DFT results

A neutral Vac_Cu center in V2PdCu (space group P4/mmm) (32-atom cell) was studied in HSE06, where its D(E) averaged from about 0.4 eV below to about 0.4 eV above EF equals 0.659 states/eV per atom. Within r2SCAN, substitutional vanadium on the Co site in L21 Co2FeAl (1 in 16) (remark: doubtful) is found to have a substitution energy E_sub of 0.7 eV. BaAlAs2O8 (space group P-3m1) was studied in optB88-vdW, where its D(E) averaged from about 0.4 eV below to about 0.4 eV above EF equals 0.573 states/eV per atom. the SrCoNiP2 (100) surface (space group I-4m2) (5.7 Å film) was studied in PBEsol, where its mean nearest-neighbour (NN) spacing equals 2.349 Å, its extent of the slab's atomic coordinates along the surface normal equals 4.443 Å and its min. internuclear distance equals 2.097 Å. Within vdW-DF2, SiO2 (space group R-3) is found to have a calculated largest eigenvalue gap in the neighborhood of the Fermi level of 6.397 eV and a calculated occupied-unoccupied gap of 6.397 eV. Measurements on SiO2 (phase not stated) find a band gap of 9.0 eV (indirect). La2Pt3AuSi4 (space group P-4m2) was studied in vdW-DF3-opt1, where its D(E) averaged from about 0.4 eV below to about 0.4 eV above EF equals 0.445 states/eV per atom. Rb substituting for Ba (6-fold site) in Ba3V2O8 (space group R-3m) (1 in 6) was studied in PBEsol, where its total spin magnetic moment of the cell equals 1 Bohr magnetons and its largest on-site spin moment equals 0.230 Bohr magnetons. A Pd_Cu center (next to 4 Al and 8 Cu) in Cu5Al4 (space group I4/mmm) (1 in 15) was studied in HSE06, where its D(E) averaged from about 0.4 eV below to about 0.4 eV above EF equals 0.202 states/eV per atom.